Calculated properties

DFT-PBEsol predicts that ordered Fe8In0.5Ga0.5 (C2/m) has a mean nearest-neighbour (NN) distance of gallium for a coordination number of 8 of 2.515 angstrom and a mean nearest-neighbour (NN) distance of indium for a coordination number of 8 of 2.561 angstrom.
DFT-PBEsol predicts that Ni6Cu4AlGa (C2/m) has a mean nearest-neighbour (NN) distance of gallium for a coordination number of 8 of 2.423 angstrom and a mean nearest-neighbour (NN) distance of aluminum for a coordination number of 8 of 2.431 angstrom.